Calculations on In4AlGaAs4Sb2 (P3m1) (2 + 2 superlattice) with PET-MAD-S 1.6 (machine-learned potential) yield a formation energy of -0.35 eV per atom.
With PBE+D2, we obtain for a two-dimensional crystal of BN (bilayer, one layer rotated by 180°, N at the hollow site) a bilayer E$_{bind}$ per unit area of 0.396 J/m2.
With revTPSS, we obtain for Zr$_{2}$SnSiO$_{8}$ (I-4m2, tetragonal) (remark: doubtful: it includes the strain energy of another functional's geometry) a formation energy of -2.71 eV per atom.
Calculations on rock-salt CaSe (Fm-3m, cubic) with PBE+rVV10L yield a volume of 26.0 Å³/atom.
Calculations on InSn (P4/mmm, tetragonal) ((3,3) superlattice) with PBE yield a crystallographic density D$_{x}$ of 6.949 g cm⁻³, an average nearest-neighbour interatomic distance of 3.360 angstrom, an a-axis length of 3.360 angstrom, a lattice parameter c of 14.83 angstrom, a mean bond length at the In site for 12-fold coordination of 3.418 angstrom and a mean bond length at the Sn site for 12-fold coordination of 3.393 angstrom.
With rVV10, we obtain for a two-dimensional crystal of SnS$_{2}$ (2L, θ = 0°, S aligned over a deeper S atom) a VBM depth below vacuum of 6.83 eV.
With PET-MAD-S 1.6+D3(BJ) (machine-learned potential), we obtain for Janus SnSSe a Voigt–Reuss–Hill shear modulus of 20.51 GPa, a polycrystalline Young's modulus (Hill) of 52.11 GPa, an elastic stiffness constant C$_{11}$ of 116.2 GPa, an elastic stiffness constant C$_{12}$ of 41.69 GPa, an elastic stiffness constant C$_{13}$ of 14.33 GPa and an elastic stiffness constant C$_{33}$ of 35.58 GPa.
With PBE+D3(BJ), we obtain for a two-dimensional crystal of Bi$_{2}$Te$_{3}$ a VBM depth below vacuum of 5.35 eV.